At the the Bethe-Salpeter equation for an X-ray absorption spectrum (on r²SCAN's bands) level, F7NSi [R3m, rhombohedral] shows a BSE-calculated cross-section σ at the first peak of the nitrogen K-edge NEXAFS spectrum of 24.88 Mb.
According to the Bethe-Salpeter equation for an X-ray absorption spectrum (on r²SCAN's bands), dithionitronium hexafluoroarsenate ((NS2)(AsF6)) [C2/m, monoclinic] has a BSE-calculated cross-section σ at the first peak of the nitrogen K-edge NEXAFS spectrum of 9.15 Mb.
According to the Bethe-Salpeter equation for an X-ray absorption spectrum (on r²SCAN's bands), Al3CaF12NO2 [Cmcm, orthorhombic] has a BSE-calculated cross-section σ at the first peak of the nitrogen K-edge NEXAFS spectrum of 15.39 Mb.
According to the Bethe-Salpeter equation for an X-ray absorption spectrum (on r²SCAN's bands), NdNOF4 [P21/m] has a BSE-calculated cross-section σ at the first peak of the nitrogen K-edge NEXAFS spectrum of 14.18 Mb.